## a-InGaZnO4 (low density, 5.53 g/cc), Ga atom (bonded to 4 O; 3.61 Å from the defect) at an O vacancy holding one H (charge -1; as H on metal; the missing O was bonded to 1 In, 2 Ga and 1 Zn; nearest metals Ga at 1.8 Å, In at 2.5 Å, Ga at 2.5 Å, Zn at 2.7 Å and Zn at 2.9 Å)
HSE06 on r²SCAN geometries results
remark: such values missed their lab check; a learned potential made the glass; it may ionize in a larger cell; metals trap two of the electrons, and in HSE06 such forms are almost never as stable as charge +1; includes a lasting rearrangement of the glass
⁷¹Ga C_Q: -14.2 MHz